1. ScAuGe in #216, type: ZrBeSi: a second structure type volume change on transformation to the ZrBeSi-type structure -6.2 %, DFT bandgap change ΔEg on going to the ZrBeSi-type phase -0.53 eV